Calculated properties

1. bare Ru(0001) slab, surface Ru atom (bonded to 9 Ru, and to O of the adsorbate; level with the adsorbate-free surface's top heavy atom) beside the adsorbed product of the step MoO2Cl* → MoO2* + Cl* (earlier: MoO2Cl2 dissociates at its bond to Cl), θ = 0.99 nm⁻²: PBEsol ΔSCF on r2SCAN+rVV10 geometries (remark: its lab check passed, but had no case like this; the product may have lower forms) core-level Ru 3d5/2 binding energy (from the Fermi level, calibrated to one measured line) 280.02 eV, core-level Ru 3d5/2 binding-energy shift (relative to the substrate's own line) 0.02 eV
2. pristine RuAl(110), surface Ru atom (bonded to 6 Al and 4 Ru, and to Cl of the adsorbate; level with the adsorbate-free surface's top heavy atom; one of 2 alike) beside reacted NbCl5 (split into Cl3Nb (on Al and Ru) and 2 × Cl (on Al and Ru)), θ = 1.00 nm⁻²: r2SCAN ΔSCF on r2SCAN+rVV10 geometries (remark: its lab check passed, but had no case like this; its calibration, in a metal, may not carry over; other products may be lower) core-level Ru 3d5/2 binding energy (from the Fermi level, calibrated to one measured line) 278.66 eV